Crystal  Symmetry  Method  Result
C15H13ClN2O2S  P-1  r2SCAN+rVV10  electron density of states mass 5.2 m_e; effective density of conduction states at 300 K 3e+20 per cm³; distance to the next conduction band 0.15 eV; hole mass 5.0 m_e; hole density of states mass 5.9 m_e; effective density of valence states at 300 K 3.6e+20 per cm³
orthorhombic strontium titanium nitride SrTi4N6  Cmcm  DFT-HSE06  calculated least direct gap 1.39 eV; calculated band gap with spin-orbit coupling 1.16 eV
cubic zinc nickel selenide ZnNi5Se8  F-43m  DFT-r2SCAN  magnetic moment 0.15 μB per atom
RhAuZn2  P4/mmm  DFT-r2SCAN  elastic constant (C11) 248 GPa; elastic constant (C12) 126 GPa; elastic constant (C13) 142 GPa; elastic constant (C33) 208 GPa; elastic constant (C44) 86.0 GPa; elastic constant (C66) 87.8 GPa
monoclinic C24H28EuLiN8S4  C2  r2SCAN+rVV10  electrons per atom (filled shells, Eu 5d) 1.3; band centre from the valence band top (filled shells, Eu 5d) -2.39 eV; electrons per atom (filled shells, Eu 4f) 6.4; band centre from the valence band top (filled shells, Eu 4f) -0.91 eV; electrons per atom (filled shells, C 2p) 2.7; band centre from the valence band top (filled shells, C 2p) -5.41 eV
orthorhombic intermetallic PtCu2Au2  Cmmm  DFT-r2SCAN  absorption of a small sphere in water (400 to 700 nm) 20 μm²/μm³; absorption of a small sphere in water (700 to 1350 nm) 4.9 μm²/μm³
Hf2RuAu6  C2/m  DFT-r2SCAN  electrons per atom (filled shells, Hf 5d) 3.0; band centre from the Fermi level (filled shells, Hf 5d) -3.43 eV; electrons per atom (filled shells, Ru 4d) 7.6; band centre from the Fermi level (filled shells, Ru 4d) -2.29 eV; electrons per atom (filled shells, Au 5d) 9.6; band centre from the Fermi level (filled shells, Au 5d) -5.06 eV
hexagonal copper silicide Cu3Si  P6_3/mmc  DFT-r2SCAN  nearest neighbours (Cu–Si) 2.31 Å
C24H26Cd2N4O10  P-1  r2SCAN+rVV10  mean Bader basin volume (N) 14.2 Å³; mean Bader basin volume (H) 5.4 Å³; mean Bader basin volume (Cd) 15.7 Å³; mean Bader basin volume (C) 8.6 Å³; mean Bader basin volume (O) 16.8 Å³
trigonal potassium silver cerium chloride KAgCeCl6  P-31c  r2SCAN+rVV10 shifted to the HSE06 gap  refractive index at 589 nm (across c) 2.49; refractive index at 589 nm (along c) 1.90
triclinic lithium tungsten oxide Li2W2O7  P-1  r2SCAN shifted to the HSE06 gap  refractive index at long wavelengths 1.98; electronic permittivity 3.93; refractive index at 589 nm 2.03; birefringence at long wavelengths 0.107; birefringence at 589 nm 0.115; Abbe number 30
tetragonal intermetallic TiPt12Sn3  P4/mmm  DFT-r2SCAN  calculated band gap 0.00 eV